[DFT (PBEsol)] Au2CaBa (space group P4/mmm): incompressibility = 47 GPa
[DFT (PBEsol)] GaKSe2 (space group C2/c): incompressibility = 17 GPa
[PET-OMat-S (machine-learned potential)] IrRuZrSc (space group Imm2): incompressibility = 169 GPa
[SevenNet-0 (machine-learned potential)] Rh2CoSeS3 (space group R-3m): incompressibility = 98 GPa
[PET-OMat-S (machine-learned potential)] Ni2ScGe3 (space group I4/mmm): incompressibility = 114 GPa
[HSE06 hybrid DFT] TiSiGe (space group Pm): incompressibility = 133 GPa
[SevenNet-l3i5 (machine-learned potential)] Na6H2ClF3 (space group Cm): incompressibility = 29 GPa
[PET-MAD-S 1.6 (machine-learned potential)] NbPtAg4 (space group P2/m): incompressibility = 129 GPa
[PET-OMAD-S (machine-learned potential)] LiCsBr2 (space group Immm): incompressibility = 16 GPa
[DFT (PBEsol)] VTiHf2N4 (space group R-3m): incompressibility = 285 GPa
[SevenNet-l3i5 (machine-learned potential)] Li2RbF3 (space group Immm): incompressibility = 42 GPa
[MEAM (force field)] Ni6Co6FeMn (space group P-6): incompressibility = 193 GPa
[PET-OMAD-S (machine-learned potential)] AlY8 (space group I4/mmm): incompressibility = 41 GPa
[HSE06 hybrid DFT] half-Heusler SnIrMn: incompressibility = 127 GPa
[rVV10] PdPtTe3Se (space group P3m1): incompressibility = 58 GPa
[PET-OMat-S (machine-learned potential)] Ni2PtCo3 (space group C2/m): incompressibility = 180 GPa